Simulation summary

Calculations on the reactant adduct in the vapor-phase ligand-exchange step Nb(CH3)3Cl2 + BH3 → NbH(CH3)2Cl2 + BH2CH3 (calculated as a singlet) with ωB97X-D3(BJ) yield an order of the additional chlorine-boron bond between the two reacting species from Mayer analysis of 0.91 and a Hirshfeld fragment charge (first reactant) of 0.12 e.